Simulation summary

elementary step SiH3CH3* → SiH2CH3* + H* on NiSi2(111) (Si termination) with CH3 pre-adsorbed at 5.2 per nm², periodic surface cell of 1.15 square nanometres
functional: RPBE//rev-vdW-DF2
E_a of the reverse step, with the products adsorbed apart as the reference: 1.29 eV
energy of the activated complex relative to the reactant in the gas phase: 1.50 eV
transition-state destabilization relative to the clean surface, both energies referenced to the gas (positive = less stable): 0.47 eV

decomposition of adsorbed MoBr3 to adsorbed MoBr2 and adsorbed Br on silicon-terminated Mo3Si(110) with 17.7 preadsorbed silicon atoms per square nanometer, periodic surface cell of 1.35 square nanometres
functional: optB88-vdW//rev-vdW-DF2
remark: the same calculation in rev-vdW-DF2 missed its lab check on clean surfaces' barriers; the surface itself rearranges; the search may have missed a lower arrangement of the layer
E_a of the reverse step, with the products adsorbed apart as the reference: 0.31 eV
transition-state destabilization relative to the clean surface, both energies referenced to the gas (positive = less stable): 0.16 eV

cleavage of SiH3Cl* into SiH2Cl* and H* on CoSi(100) with Co/Si termination and 1.9 preadsorbed EtCp per nm², periodic surface cell of 1.56 square nanometres
functional: optB88-vdW//rev-vdW-DF2
remark: the same calculation in rev-vdW-DF2 missed its lab check on clean surfaces' barriers
E_a of the reverse step, with the products adsorbed apart as the reference: 0.36 eV
energy of the activated complex relative to the reactant in the gas phase: -1.14 eV

*MoOCl4 → *MoCl4 + *O on CO*-precovered Mo(110), 10.7 CO* nm⁻², periodic surface cell of 1.12 square nanometres
functional: optB88-vdW//rev-vdW-DF2
remark: the same calculation in rev-vdW-DF2 missed its lab check on clean surfaces' barriers; it may split as it lands; a ligand has nearly left the adsorbed molecule; the layer rearranges into a higher form than its reference, and a lower one may exist; only an estimate, as no saddle converged
E_a of the reverse step, with the products adsorbed apart as the reference: 1.63 eV

the reaction SiH3CH3* → CH3* + SiH3* on Si-terminated C54-TiSi2(111) precovered with 4.4 CH3CH(CH3)O per nm², 1.36 nm² cell
functional: optB88-vdW//rev-vdW-DF2
remark: the same calculation in rev-vdW-DF2 missed its lab check on clean surfaces' barriers; the surface itself rearranges; the layer rearranges into a higher form than its reference, and a lower one may exist; an adsorbed state may be short-lived; the layer has a lower arrangement that the search missed; counts from the reactant's rearranged layer; the top may be too high, as its layer is in a higher form than the reactant's; the search may have missed a lower arrangement of the layer
E_a of the reverse step, with the products adsorbed apart as the reference: 1.03 eV

reaction SiH3CH3* → CH3* + SiH3* on Si-terminated NbSi2(10-12) precovered with 7.8 CH3 per nm², periodic surface cell of 1.53 square nanometres
functional: r2SCAN+rVV10//rev-vdW-DF2
remark: the same calculation in rev-vdW-DF2 missed its lab check on clean surfaces' barriers; the surface itself rearranges; the layer rearranges into a higher form than its reference, and a lower one may exist; the barrier may be far too high, as the path may not begin at the reactant's lowest pose; may include a further rebuilding of the surface; only an estimate, as no saddle converged
E_a of the reverse step, with the products adsorbed apart as the reference: 0.91 eV

reaction SiI* + H* → HI* + Si* on Si-terminated TaSi2(10-12) precovered with 7.9 Si per nm², periodic surface cell of 1.53 square nanometres
functional: RPBE//rev-vdW-DF2
E_a of the reverse step, with the products adsorbed apart as the reference: 0.19 eV

the reaction SiH2I2* → SiH2I* + I* on Si-terminated IrSi(011) (axes b < a < c) precovered with 4.4 PF3 per nm², 1.57 nm² cell
functional: RPBE//rev-vdW-DF2
remark: an adsorbed state may be short-lived
E_a of the reverse step, with the products adsorbed apart as the reference: 1.65 eV

the reaction AlH(CH3)2* → AlH(CH3)* + CH3* on Al-terminated RuAl(100) precovered with 1.9 dmbd per nm², 1.61 nm² cell, dmbd: 2,3-dimethylbutadiene
functional: RPBE//rev-vdW-DF2
remark: the program warned about an electronic state
E_a of the reverse step, with the products adsorbed apart as the reference: 1.03 eV

the reaction SiH2I2* → SiHI2* + H* on Si-terminated tetragonal MoSi2(112) precovered with 4.0 N(CH3)2 per nm², 1.24 nm² cell
functional: optB88-vdW//rev-vdW-DF2
remark: the same calculation in rev-vdW-DF2 missed its lab check on clean surfaces' barriers; the surface itself rearranges
E_a of the reverse step, with the products adsorbed apart as the reference: 1.02 eV

decomposition of SiH3Cl* to SiH3* + Cl* on Ru/Si-terminated RuSi(110) in the CsCl structure type, preloaded with 14.4 Si/nm², periodic surface cell of 0.97 square nanometres
functional: RPBE//rev-vdW-DF2
remark: the surface itself rearranges
E_a of the reverse step, with the products adsorbed apart as the reference: 1.69 eV

step HCl* → Cl* + H* on the Si-terminated PtSi(011) surface, axes b < a < c, with a Pt precoverage of 7.6 nm⁻², periodic surface cell of 1.58 square nanometres
functional: rev-vdW-DF2
remark: this method missed its lab check on clean surfaces' barriers; the surface itself rearranges; the layer rearranges into a lower form than its reference; the layer has a lower arrangement that the search missed; the saddle has no imaginary mode on a rigid slab
E_a of the reverse step, with the products adsorbed apart as the reference: 1.51 eV

WSi2(112) surface reaction SiH2Cl2* → SiH2Cl* + Cl* (tetragonal structure, Si-terminated slab, 14.5 at./nm² of preadsorbed Si), periodic surface cell of 1.24 square nanometres
functional: r2SCAN+rVV10//rev-vdW-DF2
remark: the same calculation in rev-vdW-DF2 missed its lab check on clean surfaces' barriers; the surface itself rearranges; the layer rearranges into a lower form than its reference; the search may have missed a lower arrangement of the layer
E_a of the reverse step, with the products adsorbed apart as the reference: 1.89 eV

N2H4* + Cl* → NH2NH* + HCl* on Ir(111) (7.8 Cl/nm² precoverage), periodic surface cell of 1.03 square nanometres
functional: r2SCAN+rVV10//rev-vdW-DF2
remark: the same calculation in rev-vdW-DF2 missed its lab check on clean surfaces' barriers; the barrier may be too high, as the path starts above the reactants' lowest state; the layer rearranges into a higher form than its reference, and a lower one may exist; the search may have missed a lower arrangement of the layer
E_a of the reverse step, with the products adsorbed apart as the reference: 0.26 eV

reaction Ni(dmap)* → Ni* + dmap* on Ni/Si-terminated NiSi(111) precovered with 10.4 O per nm², 1.16 nm² cell, dmap: 1-dimethylamino-2-propoxide
functional: rev-vdW-DF2
remark: this method missed its lab check on clean surfaces' barriers; the surface itself rearranges; the layer rearranges into a lower form than its reference; an adsorbed atom has sunk below the surface; the layer has a lower arrangement that the search missed; the search may have missed a lower arrangement of the layer; may include a further rebuilding of the surface; only an estimate, as no saddle converged
E_a of the reverse step, with the products adsorbed apart as the reference: 1.38 eV

reaction CuI* → Cu* + I* on Al-terminated θ-CuAl2(001) precovered with 15.7 Al per nm², periodic surface cell of 1.46 square nanometres
functional: RPBE//rev-vdW-DF2
remark: the surface itself rearranges; an adsorbed state may be short-lived
E_a of the reverse step, with the products adsorbed apart as the reference: 0.17 eV